Calculated properties

Formula & Symmetry & System & Method & Remark & Result \\
\hline
Ba$_{2}$Ni$_{4}$Zn$_{3}$Ga & P$\bar{4}$m2, tetragonal & - & r2SCAN meta-GGA & - & density of states within about 0.2 eV of the Fermi level 0.550 states/eV per atom \\
SnTiMoS6 & P3m1 & - & rVV10 & - & density of states within about 0.2 eV of the Fermi level 0.265 states/eV per atom \\
Mg$_{2}$Y$_{3}$Sn & P$\bar{3}$m1, trigonal & (0001) plane strained biaxially by -1.2% & HSE06 hybrid DFT & - & density of states within about 0.2 eV of the Fermi level 0.431 states/eV per atom \\
La$_{2}$Pd$_{2}$Au$_{3}$ & C2/m, monoclinic & - & DFT (PBEsol) & - & density of states within about 0.2 eV of the Fermi level 0.440 states/eV per atom \\
RhAu$_{3}$Cu$_{4}$ & I4/mmm, tetragonal & - & PBEsol+SOC & - & density of states within about 0.2 eV of the Fermi level 0.367 states/eV per atom \\
La$_{2}$Co$_{2}$Ge & R$\bar{3}$m, rhombohedral & - & MS1 & - & density of states within about 0.2 eV of the Fermi level 1.102 states/eV per atom \\
Co3Pd2Fe3 & P3m1 & on the lattice of Co3Pd2Ge3 & DFT (PBEsol) & - & density of states within about 0.2 eV of the Fermi level 0.988 states/eV per atom; spin polarisation near the Fermi level -62.24 %; largest spin moment on one atom 2.837 μB; magnetocrystalline anisotropy (positive for an easy axis) -0.209 meV/atom; magnetocrystalline anisotropy per volume (positive for an easy axis) -2.539 MJ/m³; orbital moment of the most magnetic element 0.060 μB \\
CrNi$_{5}$P & P4/mmm, tetragonal & - & r2SCAN meta-GGA & - & density of states within about 0.2 eV of the Fermi level 0.775 states/eV per atom; spin polarisation near the Fermi level 81.65 %; largest spin moment on one atom 2.646 μB \\
Fe3AlN4 & R3m & +2.4% biaxial strain in the (0001) plane & TPSS & - & density of states within about 0.2 eV of the Fermi level 0.558 states/eV per atom; spin polarisation near the Fermi level -5.83 %; largest spin moment on one atom 0.120 μB \\
ScTi$_{2}$As & Cmcm, orthorhombic & - & WC & - & density of states within about 0.2 eV of the Fermi level 1.158 states/eV per atom; spin polarisation near the Fermi level 3.77 %; largest spin moment on one atom 0.305 μB \\
TiNb$_{4}$ & Fmmm, orthorhombic & - & optB88-vdW & - & density of states within about 0.2 eV of the Fermi level 1.578 states/eV per atom \\
TiVGe & I4/mmm, tetragonal & - & AM05 & - & density of states within about 0.2 eV of the Fermi level 0.586 states/eV per atom \\
MnGa2Al6 & P-62m & +2% uniaxial strain along [0001] & WC & doubtful & density of states within about 0.2 eV of the Fermi level 0.355 states/eV per atom \\
delta′-Ti2N & I41/amd & - & DFT-LDA & - & density of states within about 0.2 eV of the Fermi level 0.430 states/eV per atom \\
Y$_{2}$BiO$_{2}$ & I4/mmm, tetragonal & - & DFT (PBEsol) & - & density of states within about 0.2 eV of the Fermi level 0.120 states/eV per atom; shear modulus (Hill average) 37.91 GPa; Young's modulus (Hill average) 97.42 GPa; elastic constant C11 148.7 GPa; elastic constant C12 66.53 GPa; elastic constant C13 36.82 GPa \\
Nb$_{5}$Cu$_{2}$ & I4/mmm, tetragonal & - & HSEsol & - & density of states within about 0.2 eV of the Fermi level 0.703 states/eV per atom \\
Ir7In & Fm-3m & on the lattice of Pt7In & DFT (PBEsol) & doubtful & density of states within about 0.2 eV of the Fermi level 0.864 states/eV per atom \\
KU$_{2}$Te$_{6}$ & Immm, orthorhombic & - & PBEsol+SOC & - & density of states within about 0.2 eV of the Fermi level 1.328 states/eV per atom; largest spin moment on one atom 1.597 μB; largest orbital moment on one atom, in size 2.306 μB \\
YSc$_{2}$Pd$_{3}$ & P4/mmm, tetragonal & +1.6% (001) biaxial strain, out-of-plane dimension fixed & r2SCAN meta-GGA & - & density of states within about 0.2 eV of the Fermi level 0.618 states/eV per atom; mean in-plane stress, positive in tension 3.776 GPa \\
Ti3InO & Cmcm & at 6 GPa & r2SCAN meta-GGA & - & density of states within about 0.2 eV of the Fermi level 0.539 states/eV per atom \\
CoAgCu$_{6}$ & P2/m, monoclinic & - & HSE06 hybrid DFT & - & density of states within about 0.2 eV of the Fermi level 0.225 states/eV per atom; spin polarisation near the Fermi level -2.46 %; largest spin moment on one atom 2.328 μB \\
NiAuAg$_{3}$In & P$\bar{6}$m2, hexagonal & - & LAK & - & density of states within about 0.2 eV of the Fermi level 0.379 states/eV per atom \\
Ca$_{2}$Mg$_{2}$AgAu$_{3}$Zn$_{2}$ & C2, monoclinic & - & r2SCAN meta-GGA & - & density of states within about 0.2 eV of the Fermi level 0.383 states/eV per atom \\
CoNi$_{3}$Si$_{2}$ & P$\bar{6}$m2, hexagonal & - & DFT-LDA & - & density of states within about 0.2 eV of the Fermi level 0.622 states/eV per atom \\
Sn$_{2}$Si$_{2}$CGe$_{3}$ & Cmm2, orthorhombic & applied [001]–[010] shear of +4.5% & revTPSS & - & density of states within about 0.2 eV of the Fermi level 0.187 states/eV per atom \\
NbRh & P2/m, monoclinic & - & r2SCAN meta-GGA & - & density of states within about 0.2 eV of the Fermi level 0.973 states/eV per atom \\
MoPd$_{7}$ & I4/mmm, tetragonal & (100) plane strained biaxially by -0.75% & r2SCAN meta-GGA & - & density of states within about 0.2 eV of the Fermi level 0.837 states/eV per atom; energy relative to the unstrained cell 1.307 meV/atom; mean in-plane stress, positive in tension -1.896 GPa \\
CaRuC & P4/nmm, tetragonal & - & r²SCAN+SOC & - & density of states within about 0.2 eV of the Fermi level 0.416 states/eV per atom \\
La2Al2Pb3Ge & P3m1 & - & DFT-LDA & - & density of states within about 0.2 eV of the Fermi level 0.553 states/eV per atom \\
VMo$_{4}$Sn & Cmmm, orthorhombic & pressure: 3 GPa & DFT (PBEsol) & - & density of states within about 0.2 eV of the Fermi level 0.994 states/eV per atom \\
Mn2AlZn & P4/mmm & - & v2-sregTM & - & density of states within about 0.2 eV of the Fermi level 0.454 states/eV per atom; mean Fermi velocity 3.384 10⁵ m/s; spin polarisation near the Fermi level -48.59 %; largest spin moment on one atom 2.368 μB \\
H-phase Ti$_{2}$AlN & - & - & BEEF-vdW & - & density of states within about 0.2 eV of the Fermi level 0.481 states/eV per atom \\